Computed values

We ran GW (G₀W₀@PBE) on antifluorite Li$_2$Se (Fm-3m) ([001] axis strained uniaxially by -0.8%) and found that its calculated minimum direct energy gap is 5.103 eV.
We ran GW (G₀W₀@PBE) on zinc-blende CSi ([111] axis strained uniaxially by +1.5%) and found that its calculated minimum direct energy gap is 5.495 eV. Experimentally, unstrained CSi (cubic, F-43m) has a smallest direct gap of 6.0 eV (300 K).